DFT results

compound & symmetry & method & plasma frequency [eV] & rms Fermi velocity [×10⁵ m/s] & resistivity times mean free path [×10⁻¹⁶ Ω m²] & lowest plasma frequency [eV] & highest plasma frequency [eV] & resistivity times mean free path along best axis [×10⁻¹⁶ Ω m²] \\
\hline
La2Pd3ZnAs4 & P-4m2 & r²SCAN & 3.20 & 4.33 & 22.8 & 2.17 & 3.61 & 18.6 \\
Hf$_2$Ni$_4$AlSi$_3$ & P-4m2 & r²SCAN & 4.53 & 4.76 & 12.3 & 4.51 & 4.58 & 12.0 \\